{"compound": "Si: the Si(001) surface with 4 O added, structure 59f481", "method": "PBEsol", "energy relative to the starting structure [eV]": -2.79}